monoclinic MoO6W [Pm, #6], free-standing 2D crystal, 1 layer
functional: LAK
remark: doubtful
ionization potential: 8.54 eV

anatase O2Ti [I41/amd, #141], (100) surface, 7.6 Å film
functional: PBEsol
ionization potential: 7.24 eV
experiment: O2Ti (anatase, I41/amd): ionisation energy = 7.3 eV (valence band maximum relative to vacuum)

rhombohedral GeSb2Se4 [R-3m, #166], (11-20) surface, 3.8 Å film
functional: r2SCAN
ionization potential: 5.44 eV

orthorhombic N2OSi2 [Cmc21, #36], (110) surface, 14.2 Å film
functional: r2SCAN
ionization potential: 6.93 eV

alpha-cristobalite O2Si, (001) surface, 5.3 Å film
functional: PBEsol
ionization potential: 7.70 eV
experiment: O2Si (amorphous): ionisation energy = 9.4 eV

rhombohedral Al2As2In3Sb3 [R3m, #160], (11-20) surface, 4.4 Å film
functional: PBE
ionization potential: 5.09 eV

trigonal HfSSe [P3m1, #156], free-standing 2D crystal, 5 layers
functional: r2SCAN
remark: doubtful
ionization potential: 5.85 eV

HfSnS4 [Imma], (110) surface, 7.7 Å film
functional: PBE
ionization potential: 6.30 eV

trigonal CGeSiSn [P3m1, #156], (11-20) surface, 7.4 Å film
functional: PBEsol
ionization potential: 4.59 eV

monoclinic CdP4 [P21/c, #14], (010) surface, 10.2 Å film
functional: HSE06
remark: doubtful: the cells may differ in a second way, such as a distortion that only some of them made, so their differences needn't come from the stated change
ionization potential: 4.96 eV

hexagonal Mg3S4Zn [P-6m2, #187], (11-20) surface, 10.6 Å film
functional: PBEsol
ionization potential: 5.62 eV

monoclinic SbScSeTe2 [Cm, #8], free-standing 2D crystal, 2 layers
functional: PBE+D3(BJ)
ionization potential: 4.75 eV